Simulation summary

| Crystal | Space group | Case | Theory | Remark | Result | experimental value |
|---|---|---|---|---|---|---|
| AlO₈Ta₂Y | I4̄ | - | HSE06 | - | calculated energy band gap 5.00 eV | - |
| AgNi₄Pt₃ | P2/m | - | EAM (force field) | without LO-TO splitting | maximum zone-center phonon frequency (no LO-TO splitting) 269 cm-1 | - |
| C₆H₁₀O₃ | P3₂ | at 8 GPa | rVV10 | - | calculated energy band gap 4.18 eV | - |
| Au₂CaGeS₂Se₂ | C2 | -2.4% biaxial strain in the (100) plane | r²SCAN | - | calculated energy band gap 1.51 eV | - |
| Co₃Fe₃MnPt | P4mm | - | TM | not the ground state; doubtful: it includes the strain energy of another functional's geometry | formation energy -0.02 eV/atom | - |
| Ag₃AlLa₂Sn₄ | P4̄m2 | - | PET-OMAD-S (machine-learned potential) | without LO-TO splitting | maximum zone-center phonon frequency (no LO-TO splitting) 244 cm-1 | - |
| Ti5Ir6Al | Immm | - | r²SCAN | - | formation energy -1.00 eV/atom | - |
| Al₄NbPt₂W₂ | C222 | at 2 GPa | HSE06 | doubtful: the average over energy may be far from the value at the Fermi level itself, and can even change the other way | near-Fermi-level density of states (DOS, window half-width ≈ 0.2 eV) 0.433 states/eV per atom | - |
| BaSiZn₂ | R3m | - | r²SCAN+rVV10 | - | formation energy -0.22 eV/atom | - |
| C₈H₃₂B₆CrO₂ | P2₁/c | at 3 GPa | rVV10 | not the ground state; doubtful: the cell isn't fully relaxed | highest spin moment of any atom 1.647 μ_B | - |
| Lu2TiNbO7 | Cm | - | r²SCAN | - | magnetization M 0.09 μ_B/atom | - |
| Cu₂Se₄Tl₂Zr | C2/m | - | SevenNet-0 (machine-learned potential) | without LO-TO splitting | maximum zone-center phonon frequency (no LO-TO splitting) 169 cm-1 | - |
| ordered W₀.₅Mo₀.₅S₀.₅Te₁.₂₅Se₀.₂₅ | Cm | -1.5% biaxial strain in the (001) plane | rev-vdW-DF2 | - | mh* (harmonic average over directions) 1.236 m_e; elastic strain energy 6.006 meV/atom; half-trace of the in-plane stress tensor (compression negative) -2.716 GPa | - |
| LiPbRhTi | F4̄3m | - | PBEsol | - | calculated minimum direct band gap 1.404 eV | - |
| Ti2Ru2CoCuAl2 | I-4 | - | HSE06 | doubtful: it includes the strain energy of another functional's geometry | formation energy -0.69 eV/atom | - |
| AuNb | P4/mmm | +2% biaxial strain in the (001) plane | LDA | - | near-Fermi-level density of states (DOS, window half-width ≈ 0.2 eV) 0.786 states/eV per atom; average Fermi velocity 5.459 10⁵ m/s; elastic strain energy 6.160 meV/atom; half-trace of the in-plane stress tensor (compression negative) 2.804 GPa | - |
| MnSe | P63/mmc | - | PBEsol | not the ground state | compression modulus 44 GPa | - |
| Au | Fm-3m | -1.5% biaxial strain in the (111) plane | r²SCAN | doubtful: two programs disagree under PBEsol | optical reflectivity at a wavelength of 589 nm 73.07 %; real part of the complex refractive index at 589 nm 0.678; imaginary refractive index (589 nm) 2.693; real part of the complex refractive index at 193 nm 1.652 | unstrained Au (Fm-3m): refractive index = 0.2 (at 600 nm, interference layer reflectometry) |
| D022 Ni₃V | I4/mmm | - | PBEsol | - | formation energy -0.26 eV/atom | - |
| Ta4Re | I4/m | - | PBEsol | - | volume per atom 17.0 Å^3/atom | - |
| Br₂Pb₃Te₂ | C2/m | +1.5% biaxial strain in the (001) plane | rVV10 | - | onset of the high-absorption region (α ≥ 10/μm) 1.684 eV; optical reflectivity at a wavelength of 589 nm 47.53 %; real part of the complex refractive index at 589 nm 4.482; imaginary refractive index (589 nm) 2.029; real part of the complex refractive index at 193 nm 1.061; imaginary refractive index (193 nm) 1.320 | - |
| NiPt₃Zn | Cmcm | spins alternating (001) planes | optPBE-vdW | - | near-Fermi-level density of states (DOS, window half-width ≈ 0.2 eV) 0.982 states/eV per atom; highest spin moment of any atom 0.486 μ_B | - |
| Ba₃Cu₂O₅S₂Sc₂ | I4/mmm | - | r²SCAN | - | mh* (harmonic average over directions) 1.269 m_e | - |
| CsO₄Rb₂Rh | I4̄m2 | - | SevenNet-0 (machine-learned potential) | - | formation energy -1.13 eV/atom | - |